Calculated properties

MoCr3O8 in P2/m (-2.4% strain along [001], no Poisson relaxation) was studied in PBEsol, where its net magnetic moment μ equals 0.59 Bohr magnetons per atom.
Within PBE, KFeHf2O6 in Pmmm is found to have a net magnetic moment μ of 0.37 Bohr magnetons per atom.
Experiment gives Pd3Fe (Pm-3m) a saturation moment per atom of 1 μB (Cu3Au type, approximate value). Within LDA, L12 Pd3Fe is found to have a net magnetic moment μ of 1.07 Bohr magnetons per atom.
VBiAl2O6 in R3 was studied in PBE, where its net magnetic moment μ equals 0.20 Bohr magnetons per atom.
Within PBE, Li2NiCo3O8 in R3m (under 1.5 GPa pressure) is found to have a net magnetic moment μ of 0.06 Bohr magnetons per atom.
Within PBEsol, MnFe2Co2 in Imm2 (uniaxially strained by -2% along [100]) (remark: doubtful) is found to have a net magnetic moment μ of 0.30 Bohr magnetons per atom.
Within PBEsol, MnFeB8 in P2/m (uniaxially strained by -3% along [001]) is found to have a net magnetic moment μ of 0.04 Bohr magnetons per atom.
Within PBE+U, KNiN3O9 in P-6c2 is found to have a net magnetic moment μ of 0.00 Bohr magnetons per atom.